Calculated properties

According to rev-vdW-DF2, trigonal Ti2Mo2CN3 (P3m1) (under uniaxial strain of -0.5% in the [0001] direction) (remark: doubtful) has a net moment of 0.11 μB/atom.
At the PBE+U level, hexagonal WVO4 (P-6m2) shows a net moment of 0.18 μB/atom.